* Rh2Ir2Pt (C2/m), (21-1)-oriented surface: RPBE adsorption energy of N by RPBE -0.14 eV, adsorption energy of O by RPBE 0.64 eV, adsorption energy of N less that of O by RPBE -0.77 eV
* GdCo2Ni2B (Cmm2), (001) surface: RPBE adsorption energy of N by RPBE -0.51 eV
* ThCo2GeSi (I4mm), (001)-oriented surface: RPBE adsorption energy of N by RPBE -1.27 eV
* ErAl2Ge2 (P-3m1), (0001)-oriented surface: RPBE adsorption energy of N by RPBE -0.11 eV
* Rh6Ir3Au (P4/mmm), (001)-oriented surface: RPBE adsorption energy of N by RPBE 0.12 eV, adsorption energy of O by RPBE 0.74 eV, adsorption energy of N less that of O by RPBE -0.61 eV
* Ho3RuPt2 (P4/mmm), (103) surface: RPBE adsorption energy of N by RPBE -1.36 eV
* ThOsIrSiP (P4/nmm), (100)-oriented surface: RPBE adsorption energy of N by RPBE -0.70 eV
* Ni3OsIr2Pt2 (P4/nmm), (001)-oriented surface: RPBE adsorption energy of N by RPBE -0.30 eV, adsorption energy of O by RPBE 0.33 eV, adsorption energy of N less that of O by RPBE -0.63 eV